## a-Se84In11Ag5
r2SCAN+rVV10 results
remark: a learned potential made the glass
volumetric mass density: 4.914 g/cc
E-modulus: 19.3 GPa
average distance between bonded atoms: 2.532 angstrom
formation energy per atom: -0.0747 eV/atom

## a-C81Si19 (2.140 g/cc)
r2SCAN+rVV10 results
remark: a learned potential made the glass
E-modulus: 191 GPa
average coordination number: 3.27
average distance between bonded atoms: 1.651 angstrom
formation energy per atom: 0.550 eV/atom
P: -3.8 GPa

## a-Si0.86Al0.14O0.87N0.71
r2SCAN+rVV10 results
remark: a learned potential made the glass
volumetric mass density: 2.667 g/cc
E-modulus: 150 GPa
cation coordination number (mean): 4.02
average distance between bonded atoms: 1.707 angstrom
formation energy per atom: -2.02 eV/atom

## a-HfO2-Al2O3-ZrO2 (molar ratio 67.8:17:15.2)
r2SCAN with HSE06's shift results
remark: a learned potential made the glass
calculated Eg (Tauc): 5.50 eV
refractive index n at λ = 633 nm: 2.004

## amorphous Al56P24Si13La7 oxide
r2SCAN+rVV10 results
remark: a learned potential made the glass
volumetric mass density: 3.071 g/cc
E-modulus: 91.4 GPa
cation coordination number (mean): 4.45
average distance between bonded atoms: 1.797 angstrom
formation energy per atom: -3.02 eV/atom

## a-SiO2-MgO (molar ratio 55:45)
r2SCAN+rVV10 results
remark: a learned potential made the glass
volumetric mass density: 2.667 g/cc
E-modulus: 86.9 GPa
cation coordination number (mean): 4.37
average distance between bonded atoms: 1.828 angstrom
formation energy per atom: -2.98 eV/atom

## a-SnO2-SiO2-ZrO2-Ga2O3 (molar ratio 54.2:27.1:14.6:4.2)
r2SCAN with HSE06's shift results
remark: a learned potential made the glass
calculated Eg (Tauc): 3.35 eV
refractive index n at λ = 633 nm: 1.931

## amorphous Sb25Ge8Se36.9S30.1
a learned potential results
volumetric mass density: 4.296 g/cc
total atom concentration: 34.49 atoms/nm³